Calculated properties

Within r²SCAN+rVV10 and r²SCAN, Cu2CrS4 (I-42m) is found to have an electron polaron effective mass of 2.0 m0.